ωB97M-V/C-PCM//B3LYP-D4 run on splitting of the silicon model compound Si(OH)3-SiH3 at the Si-Si bond by the F⁻ anion in water, microsolvated by 6 extra waters, 1 mol/L etchant, associative route (remark: this method missed its lab check; the change with temperature is unreliable) finished: log₁₀(k_TST/s⁻¹) per bond (80 °C, [etchant] = 1 M) = 6.2